Calculated properties

Crystal & System & Theory & Remark & Maximum attractive force on the departing Cl atom [eV/Å] & Displacement of Cl along the outward surface normal at the maximum restoring force [angstrom] & off-normal flight angle at the point of Cl escape [°] & Lateral kinetic energy of the Cl atom as it clears the surface [eV] & Slab KE as Cl clears the surface [eV] & Maximum displacement magnitude among slab atoms when the Cl recoil has just cleared the surface [angstrom] \\
\hline
initially bare cubic TaN(100), then modified (N replaced by 3 Cl: 1.3 per nm²) & recoil ejection of Cl from the surface, kick along the outward normal to the Cl atom, which has 1 Cl-Ta bond to the surface and is outermost, 0.77 nm² cell at 0 K, one trajectory after a recoil of 4.697 eV & r2SCAN molecular dynamics & the fragment may still share charge with the slab where its flight was stopped & 2.32 & 0.60 & 3 & 0.00 & 0.14 & 0.10 \\